Simulation summary

| Compound | Symmetry | Case | Method | Remark | Result |
|---|---|---|---|---|---|
| tetragonal AsB4P2Sb | P-4m2 | neutral vacancy on the arsenic sublattice (V_As), 32-atom host supercell | r2SCAN meta-GGA | - | average outward movement of the atoms coordinating the defect site 0.251 Å; largest displacement magnitude among host-lattice atoms 0.253 Å |
| CoSn2 | I4/mcm | Ga substituting for Co, 1 in 8 | DFT-LDA | doubtful: it includes the strain energy of another functional's geometry | substitutional energy 1.08 eV |
| monoclinic AlGaMgSe2Te2 | C2 | - | PET-OMat-S+D3(BJ) (machine-learned potential) | - | Hill-averaged shear modulus GH 17.31 GPa; VRH Young's modulus 44.19 GPa; largest normal-mode wavenumber at the simulation cell's Brillouin-zone center 342.6 cm^-1; mixing energy relative to MgGa2Se2Te2 and MgAl2Se2Te2 in the C2 structure 1.550 meV/atom; Poisson's ratio νH in the Hill approximation 0.276; speed of sound (longitudinal, polycrystalline) 3.524 km/s |
| cubic InMnV6 | Pm-3 | neutral vanadium-on-indium antisite, 32-atom host supercell | MS1 | - | electronic density of states near the Fermi level (within about 0.4 eV) 0.966 states/eV per atom |